First-principles data

PBE run on cubic BAs (space group F-43m), +1.6% biaxial strain in the (111) plane, other dimensions held finished: me* = 0.30 m0
WC run on AlGa2PSb2 (space group I-4m2, No. 119) finished: me* = 0.18 m0
PBE run on zinc-blende CdS, pressure: 6 GPa finished: me* = 0.13 m0; vs lab value: CdS (phase not stated) at ambient pressure: electron mass 0.21 m_e (weighted average over directions)
mBJ run on InAlP2 (space group P3m1) finished: me* = 0.42 m0
GLLB-SC run on NaNCO (space group R3m, No. 160), +2% (0001) biaxial strain, out-of-plane dimension fixed finished: me* = 0.68 m0
PBEsol run on GaY2ScN4 (space group R-3m, No. 166) finished: me* = 0.30 m0
GFN1-xTB (tight binding) run on B3N2P (space group I-4m2, No. 119) finished: me* = 1.35 m0
LDA run on rosiaite-type PbSb2O6, (0001)-plane biaxial strain: +2% finished: me* = 0.43 m0
PBE+D3 run on MgGeN2 (space group P3m1), -1.5% biaxial strain in the (0001) plane (remark: doubtful: the gap is so narrow that the bands may be inverted) finished: me* = 0.12 m0
PBE run on perovskite KMgF3 (space group Pm-3m), at 9 GPa finished: me* = 0.52 m0
PBE run on Sn2Ni2TiZr (space group P-4m2, No. 115) finished: me* = 0.66 m0
r2SCAN run on Li3Sb (space group Fm-3m) finished: me* = 0.36 m0
PBE run on AlNbO4 (space group C2/c) (remark: doubtful) finished: me* = 3.72 m0
r2SCAN run on rorisite (CaFCl), (001)-plane biaxial strain: -1.5% finished: me* = 0.65 m0
PBEsol run on ordered Ga0.5Al0.5P (space group P3m1, No. 156) finished: me* = 0.28 m0
PBEsol run on rhombohedral KNbO3 (space group R3m), at 6 GPa finished: me* = 0.51 m0
PBE run on cubic diamond (C), [001] axis strained uniaxially by +1.6% finished: me* = 0.40 m0; vs lab value: unstrained C (diamond, Fd-3m): electron mass 0.386 m_e (single crystal, conductivity, time-resolved cyclotron resonance)
PBEsol run on ZrHfSi2O8 (space group I-4m2, No. 119) (remark: doubtful) finished: me* = 1.88 m0
LDA run on cubic CaF2, pressure: 20 GPa finished: me* = 0.56 m0
PBEsol run on SrK2C2O6 (space group R-3m, No. 166) finished: me* = 0.68 m0
revPBE run on rock-salt NaCl (space group Fm-3m), at 8 GPa finished: me* = 0.39 m0
LDA run on SnSiO4 (space group I-4), on the lattice of GeSiO4 finished: me* = 0.50 m0
PBEsol run on Al2GaP2As (space group P3m1, No. 156), cell parameters taken from InAl2P2As finished: me* = 0.09 m0
r2SCAN+D4 run on ordered K1.75Na0.25S (space group P-43m, No. 215) finished: me* = 0.37 m0